Computed values

## TaTe₄W, two-dimensional crystal, -1.5% biaxial strain in its plane
GGA-PBEsol results
near-Fermi-level density of states (DOS, window half-width ≈ 0.2 eV): 0.686 states/eV per atom
strain energy: 5.915 meV per atom
average in-plane stress σ2D (+ tensile, − compressive): -1.578 N/m

## CSi3 [Fmm2]
GFN1-xTB (tight binding) results
atomic volume: 17 Å³/atom

## Cs2CuCl4 [I4/mmm]
SevenNet-l3i5 (machine-learned potential) results
formation energy from the elements: -1.4 eV/atom

## SrCaRu2O6 [Imm2], +0.75% uniaxial strain along [100]
r²SCAN results
magnetization M: 0.4 Bohr magnetons per atom